the gas-phase reaction BiMe2(OSiMe3) → BiMe2 + OSiMe3 by a collision-limit estimate on PBE0-D3(BJ) (remark: not checked against measurements) => log10 k_∞ (s⁻¹), upper bound, 200 °C -15.2, log10 k_∞ (s⁻¹), upper bound, 300 °C -9.2, log10 k_∞ (s⁻¹), upper bound, 400 °C -5.0
gas-phase reaction PF3 → PF2 + F by a collision-limit estimate on r2SCAN-D4//PBE0-D3(BJ) (remark: not checked against measurements) => log10 k_∞ (s⁻¹), upper bound, 200 °C -41.5, log10 k_∞ (s⁻¹), upper bound, 300 °C -31.2, log10 k_∞ (s⁻¹), upper bound, 400 °C -23.9
the gas-phase reaction AlCl → Al + Cl by a collision-limit estimate on r2SCAN-D4//PBE0-D3(BJ) (remark: not checked against measurements) => log10 k_∞ (s⁻¹), upper bound, 200 °C -40.0, log10 k_∞ (s⁻¹), upper bound, 300 °C -30.4, log10 k_∞ (s⁻¹), upper bound, 400 °C -23.6
gas-phase reaction ZrBr2 → ZrBr + Br by a collision-limit estimate on r2SCAN-D4//PBE0-D3(BJ) (remark: not checked against measurements; a ground state's spin is unsure; spin-orbit coupling is treated only roughly) => log10 k_∞ (s⁻¹), upper bound, 200 °C -34.0, log10 k_∞ (s⁻¹), upper bound, 300 °C -25.3, log10 k_∞ (s⁻¹), upper bound, 400 °C -19.2
gas-phase reaction Ru(PF3)5 → Ru(PF3)4 + PF3 by a collision-limit estimate on ωB97M-V//PBE0-D3(BJ) (remark: not checked against measurements) => log10 k_∞ (s⁻¹), upper bound, 200 °C 0.1, log10 k_∞ (s⁻¹), upper bound, 300 °C 3.6, log10 k_∞ (s⁻¹), upper bound, 400 °C 6.0
gas-phase reaction IrI → Ir + I by a collision-limit estimate on r2SCAN-D4//PBE0-D3(BJ) (remark: not checked against measurements; spin-orbit coupling is treated only roughly) => log10 k_∞ (s⁻¹), upper bound, 200 °C -14.5, log10 k_∞ (s⁻¹), upper bound, 300 °C -9.4, log10 k_∞ (s⁻¹), upper bound, 400 °C -5.8
gas-phase reaction ReI(CO)5 → Re(CO)5 + I by a collision-limit estimate on PBE0-D3(BJ) (remark: not checked against measurements) => log10 k_∞ (s⁻¹), upper bound, 200 °C -10.6, log10 k_∞ (s⁻¹), upper bound, 300 °C -5.8, log10 k_∞ (s⁻¹), upper bound, 400 °C -2.4
gas-phase reaction AlEt → Al + Et by a collision-limit estimate on PBE0-D3(BJ) (remark: not checked against measurements) => log10 k_∞ (s⁻¹), upper bound, 200 °C -11.9, log10 k_∞ (s⁻¹), upper bound, 300 °C -6.9, log10 k_∞ (s⁻¹), upper bound, 400 °C -3.3
the gas-phase reaction [Zn(OEt)2]2 → 2 Zn(OEt)2 by a collision-limit estimate on PBE0-D3(BJ) (remark: not checked against measurements) => log10 k_∞ (s⁻¹), upper bound, 200 °C 1.3, log10 k_∞ (s⁻¹), upper bound, 300 °C 4.5, log10 k_∞ (s⁻¹), upper bound, 400 °C 6.7
gas-phase reaction SiCl(OiPr)3 → SiCl(OiPr)2 + OiPr by a collision-limit estimate on CCSD(T)//PBE0-D3(BJ) (remark: not checked against measurements) => log10 k_∞ (s⁻¹), upper bound, 200 °C -37.4, log10 k_∞ (s⁻¹), upper bound, 300 °C -27.2, log10 k_∞ (s⁻¹), upper bound, 400 °C -20.0
the gas-phase reaction Ca(allyl)2 → Ca(allyl) + allyl by a collision-limit estimate on ωB97M(2)//PBE0-D3(BJ) (remark: not checked against measurements) => log10 k_∞ (s⁻¹), upper bound, 200 °C -7.7, log10 k_∞ (s⁻¹), upper bound, 300 °C -3.0, log10 k_∞ (s⁻¹), upper bound, 400 °C 0.2
gas-phase reaction MoF2Cl3 → MoF2Cl2 + Cl by a collision-limit estimate on CCSD(T)//PBE0-D3(BJ) (remark: not checked against measurements) => log10 k_∞ (s⁻¹), upper bound, 200 °C -6.3, log10 k_∞ (s⁻¹), upper bound, 300 °C -2.2, log10 k_∞ (s⁻¹), upper bound, 400 °C 0.7